DFT results

Calculations on C in place of Si at the coincident-lattice interface between the Si-terminated (111) face of NiSi2 and the O-terminated (0001) face of α-quartz SiO2 (one impurity atom per 0.88 nm², near-coincidence match of 7:4 surface cells, in-plane rotation 19.1°, misfit accommodated by straining SiO2 2.4% and 2.4%) with r2SCAN (remark: not checked against measurements; an idealized interface, with no sites tried inside the SiO2; the partner has distorted; may depend strongly on the coverage; the conductor would break within itself first; the bare oxygen-rich face may have a lower form) yield a free-surface segregation energy from its most stable form, off the lattice sites beside an empty Si site, in bulk NiSi2 (negative if bound) (solute on the NiSi2 fracture surface) of -2.68 eV.